{"formula": "interstitial O in amorphous Ga-Zn oxide (Ga:Zn = 5:1)", "case": "at a site where it rests at charge 0 as a peroxide ion, with O bonded to Ga at 2.00 Å, Zn at 2.32 Å, and O bonded to Ga at 1.89 Å, Ga at 1.93 Å", "xc": "HISS", "remark": "a learned potential made the glass; not checked against measurements, and a related check on crystals missed; a single hole may be bound too weakly; one site in one model", "E_CBM - E(0/-) [eV]": 1.36, "E_CBM - E(-/2-) [eV]": 3.03, "E(0/-) - E_VBM [eV]": 2.90, "E(-/2-) - E_VBM [eV]": 1.22}
{"formula": "β-Si3N4(0001) surface terminated with 6.0 OH nm⁻² and 6.0 NH nm⁻²", "case": "reaction O-[C3H9Si]* + MoCl5 → O-MoCl4* + [C3H9Si]Cl at a full inhibitor layer of (dimethylamino)trimethylsilane (bound by SiMe3(NMe2) + H* → SiC3H9* + C2H7N; 2.0 per nm²), less one molecule per cell,, simulation cell cross-section 1.50 nm²", "xc": "optB88-vdW//r²SCAN+rVV10", "remark": "not checked against measurements; the slab has a lower form", "reaction energy to the adsorbed products, relative to the separated reactants [eV]": -0.50, "E(separated products) − E(separated reactants) [eV]": 0.12}